DFT results

gas-phase reaction Cu(hfac)(PMe3) → Cu(hfac) + PMe3, hfac: hexafluoroacetylacetonato by PBE0-D3(BJ) (remark: this method missed its lab check) -> bond strength as the dissociation enthalpy at T = 298 K 198.2 kJ/mol, entropy of reaction at 298 K and 1 bar 149 J/(mol K)
the reaction H2O* + I* → HI* + OH* on Al/Ni-terminated NiAl(110) by r2SCAN+rVV10//rev-vdW-DF2 (remark: the same calculation in rev-vdW-DF2 missed its lab check) -> activation energy relative to the separately adsorbed reactants 1.45 eV
aqueous cleavage of the Zn-O bond of Zn(OH)(H2O)2-OGa(OH)2(H2O) (a cluster model of an oxide of In, Ga, Zn or Sn, such as IGZO or ITO) by oxalic acid, 3 additional explicit waters, etchant concentration 1 mol/L, via initial coordination of the entering group to the metal by LC-ωPBE-D3(BJ)/SMD//B3LYP-D4 (remark: this method missed its lab check; includes the metal's uptake of water; the metal may hold too few waters; forms with a further bridge, which can be much lower, were left out) -> ΔG(TS4) vs. separated reactants (Zn–O cleavage, 25 °C) -40.9 kJ/mol, free energy of the product complex with respect to the isolated reactants at 25 °C -65.2 kJ/mol
monoclinic HfO2 (P21/c), S on O's site, on the O site with 3 Hf neighbours at a mean 2.08 Å, net spin 0 μB at charge +4 and 1 μB at charge +3, in a metastable form at charge +3 by HISS + one-dimensional multiphonon theory with HSE06 coupling (remark: it has rearranged away from the named sites; the same atoms are lower as another defect; a lower electronic state was found; one charge is never the lowest (negative U); the carrier moves to other atoms on the way, and a lower barrier may exist; other routes probably dominate; depends on where the coupling is taken; such values missed their lab check badly, and real capture can be far faster) -> direct NMP electron capture cross section, 300 K, charge state +4 1.5e-22 cm²